Q: What does PET-MAD-S 1.6 (machine-learned potential) give for AgAuPd [C2]?
A: The G_VRH is 33.18 GPa, the E_VRH is 91.39 GPa, the ν (Hill average) is 0.377, the longitudinal acoustic velocity (polycrystalline average) is 3.499 km/s, the transverse sound velocity vt of the polycrystalline aggregate is 1.554 km/s and the elastic Debye temperature θD is 204.8 K.

Task: estimate the GGA-PBEsol result for a (101̄0)-oriented surface of HfMgSc₂ [R3̄m] (5.5 Å thick film).
Answer: electron work function 3.56 eV

Q: What does PET-MAD-S 1.6 (machine-learned potential) give for a (110)-oriented surface of Mg₂RhZr [P4mm] (6.9 Å thick film)?
A: The surface energy is 1.27 J/m2.

Task: estimate the r²SCAN result for a beryllium substitutional on gallium (site 4 of 7) in As₄Ga₇P₃ [Imm2] (1 in every 14 substituted).
Answer: energy of substitution 0.96 eV

Q: What does r²SCAN+rVV10 give for a neutral oxygen-site vacancy in Ba₃OSn [Imma] (30-atom supercell) (remark: doubtful: the moment doesn't fit the electron count, so bands are partly filled on this k-mesh)?
A: The net spin magnetic moment per cell is 1.025 Bohr magnetons and the maximum spin magnetic moment on a single atom is 0.029 Bohr magnetons.

Q: What does r²SCAN+SOC give for a (110)-oriented surface of RuV₈ [I4/mmm] (18.8 Å thick film)?
A: The electron work function is 4.88 eV.

Q: What does r²SCAN give for a (010)-oriented surface of HfN₆Sc₅ [C2/m] (14.2 Å thick film)?
A: The surface energy is 2.89 J/m2.

Task: estimate the r²SCAN result for Al₃Au₄ [Fmmm].
Answer: calculated energy band gap 0.00 eV

Task: estimate the r²SCAN+D3(BJ) result for a sheet of Li2HfBr6 [P-31m] (2 layers).
Answer: calculated smallest valence-to-conduction band gap at the same k-point 3.829 eV

Q: What does WC give for Fe₃Pd₄RuSc₈ [I4/mmm] (remark: doubtful)?
A: The density of states within about 0.4 eV of the Fermi energy is 0.492 states/eV per atom.

Task: estimate the DFT-LDA result for AtNTh [P4/nmm].
Answer: calculated energy band gap 2.41 eV

Q: What does GGA-PBEsol give for a copper substitutional on nickel in Al₉BaNi₂ [P6/mmm] (1 in every 4 substituted)?
A: The density of states within about 0.4 eV of the Fermi energy is 0.370 states/eV per atom.